Crystal  Space group  Case  Theory  a [Å]  Length of lattice vector c [Å]  Average distance from the dopant site to its 2 nearest neighbors [Å]  Volume change per atom [%]
Cu4O3  I41/amd  Cr substituting for Cu (2-fold site), 1 in 16  r2SCAN  5.830  9.883  1.950  1.282